{"formula": "Pd₂YSi", "sg": "Pnma", "case": "(100) facet, thickness t = 10.9 Å", "xc": "DFT (PBEsol)", "surface energy [J m⁻²]": 1.85}